Computed values

PBEsol ΔSCF on r2SCAN geometries run on monoclinic zirconium dioxide, Si replacing Zr next to an O monovacancy, charge 0, on the O site with 3 Zr at 2.05 to 2.16 Å, atom: O with 1 Si at 1.69 Å and 2 Zr at 2.14 to 2.22 Å, 1.7 Å from the defect (remark: such values missed their lab check) finished: O 1s XPS chemical shift vs. the equivalent site in the defect-free crystal = 0.51 eV, ΔEB(O 1s) relative to the perfect-crystal O site average = 0.29 eV
LAK ΔSCF on r2SCAN geometries run on amorphous indium zinc oxide with an atomic In:Zn ratio of 1:2, O atom (of a hydroxyl; neighbours Zn at 1.98 Å (which has 4 O), Zn at 2.07 Å (4 O), Zn at 2.08 Å (4 O); H at 1.003 Å; 1.0 Å from the defect) at interstitial H (charge -1; as a hydroxyl; nearest metals Zn at 2.2 Å, Zn at 2.4 Å, Zn at 2.5 Å, Zn at 2.5 Å and Zn at 2.6 Å) (remark: a learned potential made the glass; it may ionize in a larger cell; metals trap two of the electrons, and in HSE06 such forms are almost never as stable as charge +1; includes a lasting rearrangement of the glass; without the cell's charged background, about 0.2 eV higher per unit of positive charge) finished: O 1s core-level shift (CLS) from the mean O binding energy in the pristine film = 1.66 eV